Computed values

HSE06 (partly with r2SCAN force constants) + T-matrix gives substitutional Pt on the C site (Pt(C)) in β-SiC (q = +2) (remark: not checked against measurements; the defect's scattering is probably a little low; a charged defect's resonance can depend on the cell's size; from a small supercell, whose images affect the defect strongly) a lowest resonant phonon-scattering frequency (sharp or broad, from the scattering phase shifts) of 2.5 THz.